{"compound": "TiGeO4", "space_group": "Pmn21", "method": "r2SCAN meta-GGA", "remark": "without LO-TO splitting", "top optical phonon [cm⁻¹]": 836}
{"compound": "C4NbTi2W", "space_group": "P4mm, no. 99", "method": "DFT (PBEsol)", "remark": "without LO-TO splitting", "top optical phonon [cm⁻¹]": 676}
{"compound": "O4TeZn", "space_group": "P2/c, no. 13", "system": "lattice parameters set to ZnWO4 values", "method": "HISS", "remark": "without LO-TO splitting", "top optical phonon [cm⁻¹]": 849}
{"compound": "Al2InN4Sc", "space_group": "P2/m, no. 10", "system": "under 2 GPa pressure", "method": "DFT (PBEsol)", "remark": "without LO-TO splitting", "top optical phonon [cm⁻¹]": 665}